Calculated properties

- TbAl$_3$(BO$_3$)$_4$ (terbium aluminum borate) (No. 155): DFT-r2SCAN (remark: 4f moments left out) magnetic moment per atom 0.00 Bohr magnetons per atom
- Ca2GeAsCl5 (P3m1): r²SCAN+rVV10 magnetic moment per atom 0.00 Bohr magnetons per atom